compound, symmetry, system, theory, remark, result
nitrided SiO₂/4H-SiC (polar faces), -, "Si atom (bonded to 1 H at 1.46 Å, 2 O at 1.62 to 1.65 Å and 1 N at 1.72 Å; bonded to the added H; 1.8 Å into the amorphous SiO2 from the interface at the Si face (0001) of 4H-SiC) at an O vacancy with added 2 H (charge 0; 1.3 Å into the amorphous SiO2 from the interface at the Si face (0001) of 4H-SiC) in a stack", PBEsol ΔSCF on HSE06 geometries, atoms' shifts narrowly missed their lab check; one small model of the interface; the frozen core made Si's shifts 12% too large in test molecules, "ΔEB(Si 2p) relative to the same atom in the defect-free system -0.55 eV; Si 2p chemical shift due to initial-state effects, relative to the same atom in the defect-free system -0.49 eV; contribution of final-state screening to the silicon 2p XPS shift compared with the same atom without the defect -0.06 eV"
orthorhombic Hf₀.₅Zr₀.₅O₂(100)/amorphous SiO₂ stack, -, Si atom (bonded to 4 O at 1.59 to 1.63 Å; 7.3 Å from the defect's centre; 0.6 Å into the amorphous SiO2 from the interface) at interstitial H (charge +1; 2.1 Å into the amorphous SiO2 from the interface) in a stack, PBEsol ΔSCF on HSE06 geometries, atoms' shifts narrowly missed their lab check; one small model of the interface; the alloy is an ordered stand-in; the frozen core made Si's shifts 12% too large in test molecules, "ΔEB(Si 2p) relative to the same atom in the defect-free system 0.06 eV; Si 2p chemical shift due to initial-state effects, relative to the same atom in the defect-free system 0.07 eV; contribution of final-state screening to the silicon 2p XPS shift compared with the same atom without the defect -0.01 eV"
SiO2 on Si(001) under 1.5% biaxial tension, -, Si atom (bonded to 3 Si at 2.35 to 2.52 Å; 2.1 Å from the defect's centre; 8.6 Å into the Si from the interface) at a Si vacancy (charge 0; 7.6 Å into the Si from the interface) in a stack, r2SCAN ΔSCF on HSE06 geometries, atoms' shifts narrowly missed their lab check; one small model of the interface; the frozen core made Si's shifts 12% too large in test molecules, Si 2p binding energy shift with respect to the average in the interior of defect-free silicon 0.13 eV
β-silicon nitride, -, "O_N-Hf_Si associate, charge -3, on the N site with 3 Si at 1.73 to 1.74 Å, atom: Si with 1 O at 1.65 Å and 3 N at 1.75 Å, 1.6 Å from the defect", PBEsol ΔSCF on r2SCAN geometries, such values missed their lab check; the frozen core may make Si's shifts 10 to 20% too large, Si 2p core-level binding energy shift from the defect-free crystal -1.68 eV
HfO₂/Si(001) interface, -, "Si atom (bonded to 1 O at 1.62 Å, 1 N at 1.84 Å and 2 Si at 2.41 to 2.44 Å; bonded to the added N; 0.8 Å into the Si from the interface) at a Si dangling bond (backed by three Si) with N in place of the Si (charge 0; 1.2 Å into the Si from the interface) in a stack", r2SCAN ΔSCF on HSE06 geometries, atoms' shifts narrowly missed their lab check; one small model of the interface; the frozen core made Si's shifts 12% too large in test molecules, Si 2p binding energy shift with respect to the average in the interior of defect-free silicon 1.25 eV
Si3N4 on the polar faces of Al0.25Ga0.75N, -, Si atom (bonded to 1 H at 1.42 Å and 3 N at 1.76 to 1.79 Å; 2.7 Å from the defect's centre; 2.2 Å into the amorphous Si3N4 from the interface at the metal face (0001) of Al0.25Ga0.75N) at interstitial H (charge -1; 0.9 Å into the amorphous Si3N4 from the interface at the metal face (0001) of Al0.25Ga0.75N) in a stack, PBEsol ΔSCF on HSE06 geometries, atoms' shifts narrowly missed their lab check; one small model of the interface; a bond of the stack has broken; the frozen core made Si's shifts 12% too large in test molecules, "ΔEB(Si 2p) relative to the same atom in the defect-free system -1.71 eV; Si 2p chemical shift due to initial-state effects, relative to the same atom in the defect-free system -1.91 eV; contribution of final-state screening to the silicon 2p XPS shift compared with the same atom without the defect 0.20 eV"
SiO2 on Si0.75Ge0.25(001) strained to Si, -, "Si atom (bonded to 1 H at 1.48 Å, 2 O at 1.64 to 1.65 Å and 1 Si at 2.31 Å; bonded to the added H; 0.2 Å into the Si0.75Ge0.25 from the interface) at interstitial H (charge 0; spin moment 1 μB; 0.6 Å into the amorphous SiO2 from the interface) in a stack", r2SCAN ΔSCF on HSE06 geometries, atoms' shifts narrowly missed their lab check; one small model of the interface; the alloy is an ordered stand-in; the mean of any spin-split line; includes a wider rearrangement of the stack; the frozen core made Si's shifts 12% too large in test molecules, Si 2p core-level shift relative to the mean binding energy inside defect-free Si₀.₇₅Ge₀.₂₅ 1.98 eV
Si₀.₅Ge₀.₅ grown pseudomorphically on Si(001), -, Si atom (bonded to 2 Si at 2.41 to 2.47 Å and 1 Ge at 2.58 Å; 1.7 Å from the defect's centre; 0.5 Å into the Si from the interface) at a Si vacancy (charge -2; 0.7 Å into the Si0.5Ge0.5 from the interface) in a stack, PBEsol ΔSCF on HSE06 geometries, atoms' shifts narrowly missed their lab check; one small model of the interface; the frozen core made Si's shifts 12% too large in test molecules; includes this model's interface dipole, Si 2p core-level shift relative to the mean binding energy inside defect-free Si₀.₅Ge₀.₅ -0.14 eV; initial-state part of ΔEB(Si 2p) w.r.t. the mean EB of interior sites in Si₀.₅Ge₀.₅ with the defect absent 0.19 eV; total Si 2p BE shift minus its initial-state part (ref. mean line inside defect-free Si₀.₅Ge₀.₅) -0.33 eV
gallium(III) arsenide (GaAs), -, "Si_Ga-Si_As associate, charge 0, atom: Si with 1 Si at 2.34 Å and 3 As at 2.40 to 2.41 Å, part of the defect", r2SCAN ΔSCF, such values missed their lab check; one k-point can split like atoms by about 0.3 eV; the frozen core may make Si's shifts 10 to 20% too large, "Si 2p binding energy minus that of silicon substituting for gallium in charge state +1 -0.66 eV; initial-state component of the Si 2p XPS chemical shift, referenced to silicon substituting for gallium in the +1 charge state -0.69 eV; final-state screening term in ΔEB(Si 2p) relative to Si_Ga(q = +1) 0.03 eV"
Si₄O₅N₂/Si(001) interface, -, Si atom (bonded to 4 Si at 2.34 to 2.37 Å; 2.6 Å from the defect's centre; 7.5 Å into the Si from the other interface) at interstitial H (charge -1; 7.9 Å into the Si from the interface) in a stack, HSE06 ΔSCF, atoms' shifts narrowly missed their lab check; one small model of the interface; the frozen core made Si's shifts 12% too large in test molecules, Si 2p binding energy shift with respect to the average in the interior of defect-free silicon -0.57 eV
SiO2 on GaN(1-100), -, Si atom (bonded to 4 O at 1.59 to 1.85 Å; 2.7 Å from the defect's centre; 5.6 Å into the amorphous SiO2 from the interface) at an O vacancy (charge +2; 5.5 Å into the amorphous SiO2 from the interface) in a stack, PBEsol ΔSCF on HSE06 geometries, atoms' shifts narrowly missed their lab check; one small model of the interface; the frozen core made Si's shifts 12% too large in test molecules, "Si 2p core-electron binding energy shift (ΔCEBE), zeroed at the interior average of the amorphous SiO₂ film without the defect 2.42 eV; Si 2p binding energy shift due to initial-state effects, relative to the line averaged over the interior of the amorphous SiO₂ before the defect is introduced 2.62 eV; Si 2p final-state shift, referenced to the mean peak position in the interior of the pristine amorphous SiO₂ -0.20 eV"
disilicon dinitride oxide (Si₂N₂O), Cmc2₁, "Vac_N-C_N associate, charge +2, atom: Si with 1 O at 1.60 Å, 1 N at 1.68 Å and 1 C at 1.70 Å, 1.7 Å from the defect", HSE06 ΔSCF on r2SCAN geometries, such values missed their lab check; the frozen core may make Si's shifts 10 to 20% too large, Si 2p core-level binding energy shift from the defect-free crystal 0.66 eV
4H-silicon carbide, -, "Ga_Si-Cl_C associate, 4H polytype, charge 0, on the Si site with 4 C at 1.89 to 1.90 Å and the C site with 4 Si at 1.88 to 1.90 Å, atom: Si with 3 C at 1.85 Å and 3 Si at 2.48 to 2.50 Å, 2.6 Å from the defect", PBEsol ΔSCF on r2SCAN geometries, such values missed their lab check; the frozen core may make Si's shifts 10 to 20% too large, silicon 2p core-electron binding energy minus its value at the same site in the defect-free lattice -0.95 eV; ΔEB(Si 2p) relative to the perfect-crystal Si site average -0.97 eV